{"formula": "Ti2PtPdSi2", "sg": "#31", "xc": "MACE-MPA-0 (machine-learned potential)", "lowest optical-branch frequency at the BZ center (negative for an imaginary mode) [cm^-1]": 84.49}
{"formula": "TaAl3", "case": "(100) thin film, about 8 Å thick, with Cu for the outermost Al", "xc": "PBE", "density of states N(E) averaged over approximately E_F ± 0.2 eV [states/eV per atom]": 0.901}
{"formula": "WGeSi", "sg": "#123", "xc": "PBEsol", "a [angstrom]": 3.255, "unit-cell edge length c [angstrom]": 8.008, "density [g/cc]": 11.14, "mean nearest-neighbour distance [angstrom]": 2.628, "smallest interatomic separation [angstrom]": 2.570}
{"formula": "ZrTaC2", "sg": "#166", "case": "neutral Zr vacancy defect (VZr), 28-atom cell, from the pure elements", "xc": "PBE", "remark": "doubtful: it includes the strain energy of another functional's geometry", "defect formation energy [eV]": 5.9}